Simulation summary

At the r²SCAN+rVV10 level, the ligand transfer F* + SiBr4 → Br* + SiFBr3, which hands Br to a top Hf atom (originally bonded to 6 F) on HfF₄(100) (cell area 1.52 nm²) shows a bromine-hafnium distance in the transition-state geometry, for the bond that forms of 2.74 Å, a silicon-fluorine distance in the transition-state geometry, for the bond that forms of 1.86 Å, a silicon-bromine distance in the transition-state geometry, for the bond that breaks of 2.57 Å and a lower bound on the imaginary frequency of the transition state of 40 cm^-1.